First-principles data

crystal	space group	experiment	theory	E_f [eV atom⁻¹]
AgI	I4/mmm	AgI (phase not stated): formation enthalpy -61.84 kJ/mol, or -0.3205 eV/atom (298 K)	HSE06+D3	-0.2
Cu2BeGeSe4	I-42m	-	HSE06	-0.5
SbSe	R-3m	-	r²SCAN+D4	-0.1
lanthanum platinum silicide La2Pt6Si	P-3m1	-	r2SCAN	-1.1
aluminum chromium sulfide AlCrS3	Cmc21	-	r²SCAN+rVV10	-1.1
Li3B2N2	Immm	-	r²SCAN+rVV10	-0.8
ZnSn2O5	Cmcm	-	HSE06	-1.6
1T-niobium ditelluride	P-3m1	-	rev-vdW-DF2	-0.4
bismuth molybdenum oxide Bi2Mo5O18	C2	-	r²SCAN+rVV10	-1.9
barium metaniobate (BaNb2O6)	Pbcn	-	HSE06	-2.9
strontium iridium tantalum oxide Sr2IrTaO6	P63/mmc	-	r2SCAN	-2.6
SrCu2SiS4	I-42m	-	r2SCAN	-1.0